## Co4PdPt3 (space group I4/mmm)
DFT (PBEsol) results
magnetic moment per atom: 1.11 Bohr magnetons per atom

## cubic CoFe4Cr (space group F-43m, no. 216), at the lattice parameters of CrFe4Pd
r2SCAN meta-GGA results
magnetic moment per atom: 2.62 Bohr magnetons per atom

## tetragonal Ni2PdRu (space group P4/mmm, no. 123), at the lattice parameters of MnPdNi2
HSE06 hybrid DFT results
remark: doubtful: it relaxed to a cell whose proportions differ from the given one's by over 8%
magnetic moment per atom: 1.24 Bohr magnetons per atom

## tetragonal CuNi2Fe (space group P4/mmm, no. 123)
r2SCAN meta-GGA results
magnetic moment per atom: 1.00 Bohr magnetons per atom

## tetragonal NiCoLaP2 (space group I-4m2, no. 119), (001) in-plane biaxial strain of +2%
DFT-LDA results
magnetic moment per atom: 0.13 Bohr magnetons per atom

## CaMnSi2O6 (space group R-3), -3% uniaxial strain along [11-20]
HSE06 hybrid DFT results
magnetic moment per atom: 0.50 Bohr magnetons per atom

## rhombohedral In2NiCo2 (space group R3m, no. 160)
optPBE-vdW results
remark: doubtful: it relaxed to a cell whose proportions differ from the given one's by over 8%
magnetic moment per atom: 0.56 Bohr magnetons per atom

## rhombohedral ScGdO2 (space group R-3m, no. 166), at 8 GPa
SCAN+rVV10 results
magnetic moment per atom: 1.75 Bohr magnetons per atom

## MnCrB2 (space group Amm2)
AM05 results
magnetic moment per atom: 0.50 Bohr magnetons per atom

## Co4Rh (space group I4/m), +1% biaxial strain in the (001) plane
r2SCAN meta-GGA results
magnetic moment per atom: 1.72 Bohr magnetons per atom

## rhombohedral Mn5Cd2Te7 (space group R3m, no. 160), at the lattice parameters of Cd2Zn5Te7
r2SCAN meta-GGA results
magnetic moment per atom: 1.79 Bohr magnetons per atom

## rhombohedral AlMnO3 (space group R-3, no. 148)
DFT (PBEsol) results
remark: not the ground state
magnetic moment per atom: 0.80 Bohr magnetons per atom